Simulation summary

| formula | case | theory | remark | formation energy E_f [eV] |
|---|---|---|---|---|
| α-HfNBr | neutral nitrogen on the bromine site, 24-atom cell, from the pure elements | optB88-vdW | doubtful: it includes the strain energy of another functional's geometry | 4.96 |